Computed values

According to r²SCAN, the (10-11) Mo2Ta2W3 surface (space group No. 166) (11.4 Å film) has a density of states within about 0.2 eV of the Fermi energy of 0.674 states/eV per atom.